Within r2SCAN + spin-orbit coupling, Pt2Ga3 (P-3m1, #164) (r2SCAN structure) is found to have a ⟨vF⟩ of 8.98 ×10⁵ m/s.

Within HSE06, YIrSi3 (I4mm) (r2SCAN structure) is found to have a ⟨vF⟩ of 8.10 ×10⁵ m/s.

Within HSE06, LaRh2Si2 (I4/mmm, #139) (r2SCAN structure) is found to have a ⟨vF⟩ of 7.21 ×10⁵ m/s.

delta-YH2 (Fm-3m) (r2SCAN structure) was studied in PBEsol, where its ⟨vF⟩ equals 6.42 ×10⁵ m/s.

RbCu4Se3 (P4/mmm, #123) (r2SCAN structure) was studied in HSE06, where its ⟨vF⟩ equals 4.46 ×10⁵ m/s.

NiB (Cmcm) (r2SCAN structure, axes a < c < b) was studied in r2SCAN, where its ⟨vF⟩ equals 5.75 ×10⁵ m/s.

Within r2SCAN + spin-orbit coupling, Sr2Pd2Al (Fdd2) (r2SCAN structure, axes c < a < b) is found to have a ⟨vF⟩ of 3.65 ×10⁵ m/s.

Y2Cu2In (P4/mbm, #127) (r2SCAN structure) was studied in PBEsol, where its ⟨vF⟩ equals 3.98 ×10⁵ m/s.

ScAlGe (Cmcm, #63) (r2SCAN structure, axes a < c < b) was studied in LAK, where its ⟨vF⟩ equals 6.83 ×10⁵ m/s.

Within PBEsol, LaGaBi2 (P6/mmm, #191) (r2SCAN structure) (remark: without dispersion, so weakly bound layers or chains may lie too far apart) is found to have a ⟨vF⟩ of 6.73 ×10⁵ m/s.

Within LAK, Mn5Si3-type Zr5Si3 (P63/mcm) (r2SCAN structure) is found to have a ⟨vF⟩ of 4.23 ×10⁵ m/s.

Within HSE06, Mo5As4 (I4/m, #87) (r2SCAN structure) is found to have a ⟨vF⟩ of 5.22 ×10⁵ m/s.

Within HSE06, Ta2B (ditantalum boride) (I4/mcm, #140) (r2SCAN structure) (remark: the lattice has imaginary phonons at 295 K in one or more functionals) is found to have a ⟨vF⟩ of 6.20 ×10⁵ m/s.

Within HSE06, La3Pd4Zn4 (Immm) (r2SCAN structure, axes a < b < c) is found to have a ⟨vF⟩ of 5.64 ×10⁵ m/s.

MoNiP2 (P63/mmc) (r2SCAN structure) was studied in r2SCAN, where its ⟨vF⟩ equals 4.89 ×10⁵ m/s.

TaRhGe (Pnma, #62) (r2SCAN structure, axes b < a < c) was studied in r2SCAN + spin-orbit coupling, where its ⟨vF⟩ equals 2.68 ×10⁵ m/s.

Ti2Cu (I4/mmm, #139) (r2SCAN structure) was studied in LAK, where its ⟨vF⟩ equals 4.76 ×10⁵ m/s.

Within HSE06, NiAs-type lanthanum monoiodide (r2SCAN structure) (remark: the structure isn't fully relaxed; without dispersion, so weakly bound layers or chains may lie too far apart) is found to have a ⟨vF⟩ of 5.88 ×10⁵ m/s.

Sc4Rh7Ge6 (Im-3m) (r2SCAN structure) was studied in r2SCAN + spin-orbit coupling, where its ⟨vF⟩ equals 3.50 ×10⁵ m/s.

Within r2SCAN + spin-orbit coupling, RhTe2 (rhodium ditelluride) (Pa-3, #205) (r2SCAN structure) is found to have a ⟨vF⟩ of 4.57 ×10⁵ m/s.

Li3Ga2 (R-3m, #166) (r2SCAN structure) was studied in PBEsol, where its ⟨vF⟩ equals 9.87 ×10⁵ m/s.

Mg4Ir7As6 (Im-3m, #229) (r2SCAN structure) was studied in LAK, where its ⟨vF⟩ equals 3.90 ×10⁵ m/s.

Within PBEsol, BaTl2 (P6_3/mmc, #194) (r2SCAN structure) is found to have a ⟨vF⟩ of 5.90 ×10⁵ m/s.

Hf2PdH2 (I4/mmm, #139) (r2SCAN structure) was studied in HSE06, where its ⟨vF⟩ equals 5.10 ×10⁵ m/s.

Within r2SCAN + spin-orbit coupling, 1T-Ta2CS2 (P-3m1) (r2SCAN structure) (remark: without dispersion, so weakly bound layers or chains may lie too far apart) is found to have a ⟨vF⟩ of 6.57 ×10⁵ m/s.

Within r2SCAN, Zr2Be17 (R-3m, #166) (r2SCAN structure) is found to have a ⟨vF⟩ of 6.58 ×10⁵ m/s.

Within LAK, Ti2GaN (P6_3/mmc, #194) (r2SCAN structure) is found to have a ⟨vF⟩ of 4.61 ×10⁵ m/s.

YAgSn (P6_3mc, #186) (r2SCAN structure) was studied in r2SCAN + spin-orbit coupling, where its ⟨vF⟩ equals 5.46 ×10⁵ m/s.

Y3Ni4B4C3 (I4/mmm, #139) (r2SCAN structure) was studied in PBEsol, where its ⟨vF⟩ equals 4.12 ×10⁵ m/s.

Within LAK, high-pressure monoclinic niobium trisulphide (r2SCAN structure, axes b < a < c) (remark: without dispersion, so weakly bound layers or chains may lie too far apart) is found to have a ⟨vF⟩ of 4.82 ×10⁵ m/s.

Within r2SCAN + spin-orbit coupling, ZrCl (zirconium(I) chloride) (R-3m, #166) (r2SCAN structure) (remark: without dispersion, so weakly bound layers or chains may lie too far apart; the lattice has imaginary phonons at 295 K in one or more functionals) is found to have a ⟨vF⟩ of 2.10 ×10⁵ m/s.

In5Bi3 (I4/mcm, #140) (r2SCAN structure) was studied in r2SCAN (remark: without dispersion, so weakly bound layers or chains may lie too far apart), where its ⟨vF⟩ equals 6.35 ×10⁵ m/s.